B2GP-PLYP-D3(BJ)//ωB97X-D3(BJ) gives the electron-induced dipolar dissociation of gaseous MoO2ClBr into Cl⁻ and MoO2Br⁺ (remark: not checked against measurements) a thermochemical reaction threshold ΔE(0 K) of 9.77 eV.
DFT-r2SCAN predicts that vacancy-compensated Al-doped Pca2₁ Hf0.5Zr0.5O2, Al on 6.25% of cation sites and vacancies on 1.56% of O sites (film orientation (111), +2% biaxial strain, Hf15Zr15Al2O63 simulation cell, one quasi-random structure) (remark: not checked against measurements) has a mean static dielectric constant at fixed strain of 26.6, a κ along the surface normal of the film (static, fixed strain) of 27.4, a tr(ε∞)/3 of 4.73, an ε11^S (static, a = long axis) of 21.0, a static dielectric tensor component ε22 at constant strain of 28.1 and a static dielectric tensor component ε33 at fixed strain, with 3 along the polar axis c of 30.7.